First-principles data

amorphous indium gallium zinc oxide with an atomic ratio of In:Ga:Zn = 2:1:3, Zn atom (bonded to 4 O and 1 H; to 4 O without the defect; 1.75 Å from the defect) at interstitial H (charge -1; as H on metal; nearest metals Zn at 1.5 Å, Zn at 1.8 Å, Zn at 1.9 Å, Zn at 2.9 Å and Zn at 3.4 Å) by LAK on r2SCAN geometries (remark: such values missed their lab check; a learned potential made the glass; usually not the lowest form at this charge; includes a lasting rearrangement of the glass) => quadrupole coupling C_Q of ⁶⁷Zn 21.8 MHz
bulk AgCl (Fm-3m), etch reaction AgCl(s) + C2H6(g) → Ag(C2H5)(g) + HCl(g) by HSE06-D3(BJ)//r2SCAN+rVV10 (remark: only r2SCAN+rVV10 has a lab check's verdict) => overall reaction energy per atom removed 4.01 eV
HCOO adsorbed on Mo(110) precovered with 10.7 CO per nm², 1.12 nm² cell by rev-vdW-DF2 => net Bader charge on the adsorbate -0.61 e, work function change on adsorption -0.30 eV, highest harmonic wavenumber of the adsorbate 3045 cm-1
tetragonal PbTiO3 (P4mm), vanadium (V, which isn't a vacancy) on Pb's site by DD-RSH-CAM => distance from the V atom to its nearest neighbour, O (charge +3) 1.53 Å, displacement of the V atom from the lattice site (charge +3) 1.00 Å, distance from the V atom to its nearest neighbour, O (charge +1) 1.93 Å, displacement of the V atom from the lattice site (charge +1) 0.78 Å, distance from the V atom to its nearest neighbour, O (charge 0) 2.01 Å, displacement of the V atom from the lattice site (charge 0) 0.76 Å